Computed values

Crystal & Space group & System & Theory & Remark & Surface energy per unit area [J/m^2] \\
\hline
hexagonal NbAuAl(11$\bar{2}$0) slab & P$\bar{6}$m2 & 6.6 Å slab & LDA & doubtful: it includes the strain energy of another functional's geometry & 2.2 \\
monoclinic Nb$_2$WMo$_6$(100) slab & C2/m & 12.1 Å slab & PBEsol & - & 3.3 \\
orthorhombic TiCo$_2$NiSi$_2$(100) slab & Pmn2$_1$ & 5.4 Å slab & HISS & doubtful: it includes the strain energy of another functional's geometry & 2.5 \\
orthorhombic ScHf$_2$NiCu$_2$Al$_3$(010) slab & Amm2 & 11.1 Å slab & MACE-MPA-0 (machine-learned potential) & - & 2.0 \\
Mn4AlC2As & P-6m2 & (11-20) surface, 7.3 Å film & PBEsol & - & 2.1 \\
orthorhombic GeSiC$_2$(100) slab & Ama2 & 7.9 Å slab & rMS-RPBEl & doubtful: it includes the strain energy of another functional's geometry & 0.1 \\
monoclinic SrPt$_2$As$_2$(010) slab & P2$_1$/c & 8.9 Å slab & PBEsol & doubtful: the cells may differ in a second way, such as a distortion that only some of them made, so their differences needn't come from the stated change & 0.8 \\
hexagonal MoCo$_5$(10$\bar{1}$0) slab & P$\bar{6}$2m & 3.8 Å slab & r2SCAN+rVV10 & - & 3.0 \\
Zr2TiO6 & P42/mnm & (100) surface, 4.8 Å film & rigid-ion Morse (force field) & - & 2.3 \\
Ni2VP3 & Pmc21 & (110) surface, 9.0 Å film & PBEsol & - & 1.4 \\
ZrTa2N & P4/nmm & (100) surface, 8.2 Å film & PET-OMat-S (machine-learned potential) & - & 2.3 \\
hexagonal Sc$_6$RuGa$_2$(10$\bar{1}$0) slab & P$\bar{6}$2m & 19.8 Å slab & PBEsol & - & 1.4 \\
tetragonal Ag$_2$CuInSe$_4$(100) slab & I$\bar{4}$2m & 7.1 Å slab & r2SCAN+SOC & doubtful: it includes the strain energy of another functional's geometry & 0.2 \\
cubic HfPdAgAl(110) slab & F$\bar{4}$3m & 11.4 Å slab & MS-PBEl & - & 1.5 \\
BaUTe4 & C2/m & (110) surface, 11.1 Å film & MACE-MPA-0 (machine-learned potential) & - & 0.4 \\
Ti2NiAl3 & P63/mmc & (10-10) surface, 4.4 Å film & HSE12s & doubtful: it includes the strain energy of another functional's geometry & 1.8 \\
orthorhombic YRh$_2$Bi$_2$(010) slab & Pmmn & 4.7 Å slab & TM & doubtful: it includes the strain energy of another functional's geometry & 0.9 \\
tetragonal BaAu$_2$GaAl(100) slab & P4/nmm & 4.6 Å slab & HISS & doubtful: it includes the strain energy of another functional's geometry & 0.7 \\
trigonal Pb$_2$SnSeTe$_2$(11$\bar{2}$0) slab & P3m1 & 8.9 Å slab & r²SCAN & - & 0.2 \\
hexagonal Ti$_4$C$_2$GeSn(11$\bar{2}$0) slab & P$\bar{6}$m2 & 4.7 Å slab & r²SCAN & - & 2.2 \\
NbRhPtCu & I-4m2 & (100) surface, 7.8 Å film & HSE06 & doubtful: it includes the strain energy of another functional's geometry & 2.7 \\
CsLiI2 & P4/nmm & (001) surface, 10.5 Å film & HSE06 & - & 0.1 \\
orthorhombic CaTiN$_2$(100) slab & Pmmn & 9.0 Å slab & r2SCAN+rVV10 & - & 1.5 \\
tetragonal CoCu$_5$Al(100) slab & I4mm & 6.5 Å slab & PBEsol & - & 1.8 \\
tetragonal RuIr$_2$Cu$_2$Al$_4$(100) slab & I$\bar{4}$m2 & 4.0 Å slab & r²SCAN & - & 1.1 \\
ScHfIr2 & I4/mmm & (100) surface, 4.4 Å film & HSE06 & doubtful: it includes the strain energy of another functional's geometry & 1.9 \\
rhombohedral Hf$_2$NbMoC$_4$(11$\bar{2}$0) slab & R3m & 6.4 Å slab & MACE-MPA-0 (machine-learned potential) & - & 2.7 \\
monoclinic Mg$_3$PdIn(100) slab & C2/m & 10.2 Å slab & LDA & doubtful: it includes the strain energy of another functional's geometry & 0.9 \\
tetragonal La$_5$AgIn$_4$(110) slab & P4/mmm & 10.4 Å slab & HSE06 & doubtful: it includes the strain energy of another functional's geometry & 0.8 \\
Nb6Ru7 & R-3m & (10-11) surface, 13.1 Å film & r²SCAN & - & 2.5 \\
tetragonal Sc$_3$RhCo$_2$(101) slab & P4/mmm & 5.9 Å slab & r²SCAN & doubtful & 2.1 \\
monoclinic KAuBr$_3$(100) slab & C2/m & 16.2 Å slab & r²SCAN & - & 0.2 \\